DFT results

GGA-PBEsol gives Nb2Co7 (space group C2/m) (+1.6% biaxial strain in the (100) plane) a density of states within about 0.2 eV of the Fermi level of 1.410 states/eV per atom, a spin polarisation near the Fermi level of -50.55 %, a largest spin moment on one atom of 1.021 μB, an energy relative to the unstrained cell of 1.932 meV/atom and a mean in-plane stress, positive in tension of 1.063 GPa.
WC gives Sn4PdRhBa2 (space group Amm2, No. 38) (at 3 GPa) a density of states within about 0.2 eV of the Fermi level of 0.442 states/eV per atom.
r²SCAN predicts that Ga2CuCoSr (space group P4/mmm, No. 123) has a density of states within about 0.2 eV of the Fermi level of 0.342 states/eV per atom.
r²SCAN+SOC gives In2Cu2Rh4BC (space group I4/mmm, No. 139) (+6.75% shear strain between [110] and [001]) a density of states within about 0.2 eV of the Fermi level of 0.308 states/eV per atom, an energy relative to the unstrained cell of 5.670 meV/atom and a shear stress of 2.201 GPa.
MS-B86bl gives Pt2Ni3Pb4 (space group P3m1) a density of states within about 0.2 eV of the Fermi level of 0.515 states/eV per atom.
r²SCAN gives Y5SeP4 (space group R-3m, No. 166) (on the lattice of Sc5SeP4) a density of states within about 0.2 eV of the Fermi level of 0.156 states/eV per atom.
AM05 predicts that Zn3Ni2Ti (space group P4/mmm, No. 123) has a density of states within about 0.2 eV of the Fermi level of 0.737 states/eV per atom.
LDA predicts that Y4AuAsSe2 (space group P2/m) has a density of states within about 0.2 eV of the Fermi level of 0.558 states/eV per atom.
N12 gives Ti6PdSe2 (space group P-62m) a density of states within about 0.2 eV of the Fermi level of 0.613 states/eV per atom.
SG4 predicts that Au2Zn3Ga3 (space group R32) has a density of states within about 0.2 eV of the Fermi level of 0.186 states/eV per atom.
r²SCAN+SOC gives PtPd5 (space group P-62m, No. 189) a density of states within about 0.2 eV of the Fermi level of 1.964 states/eV per atom.
HISS predicts that Pd5IrSi3 (space group I-4m2, No. 119) has a density of states within about 0.2 eV of the Fermi level of 0.231 states/eV per atom.
MS0 gives InLi2Ce (space group P4/mmm, No. 123) (+1.5% shear strain between [001] and [100]) (remark: doubtful: the cell isn't fully relaxed) a density of states within about 0.2 eV of the Fermi level of 1.140 states/eV per atom, a mean Fermi velocity of 2.602 10⁵ m/s, an energy relative to the unstrained cell of 2.327 meV/atom and a shear stress of 0.389 GPa.
r²SCAN gives L10 RhV a density of states within about 0.2 eV of the Fermi level of 1.040 states/eV per atom and a mean Fermi velocity of 4.538 10⁵ m/s.
HSEsol gives GaSc2Sb (space group Cmcm, No. 63) (-1.2% uniaxial strain along [001]) a density of states within about 0.2 eV of the Fermi level of 0.327 states/eV per atom, an energy relative to the unstrained cell of 1.219 meV/atom and a uniaxial stress, positive in tension of -1.468 GPa.
OFR2 gives MnFe7 (space group Pmmm, No. 47) a density of states within about 0.2 eV of the Fermi level of 1.216 states/eV per atom, a spin polarisation near the Fermi level of 19.77 % and a largest spin moment on one atom of 2.442 μB.